DFT results

Q: What does HSE06 with independent particles, at 589 nm give for TiHfMg₂Cu₄O₈ [C2] (wavelength: 589)?
A: The HSE06 refractive index at 589 nm (for photon energies below the direct gap) is 2.25 and the refractive-index anisotropy Δn at 589 nm from the HSE06 electronic structure (when below the direct energy gap) is 0.170.

Task: estimate the HSE06 with independent particles, at 589 nm result for Li2BaW2O8 [C2/c] (wavelength: 589).
Answer: HSE06 refractive index at 589 nm (for photon energies below the direct gap) 1.76 and refractive-index anisotropy Δn at 589 nm from the HSE06 electronic structure (when below the direct energy gap) 0.047